First-principles data

HSE06@PBE gives ZnCdMgO₃ (space group P3m1) (-1% biaxial strain in the (0001) plane) a computed band-gap energy of 2.74 eV.
r²SCAN gives Re₃P₂S₃ (space group P6̄2m) (remark: doubtful: it includes the strain energy of another functional's geometry) a ΔEf of 0.09 eV atom⁻¹.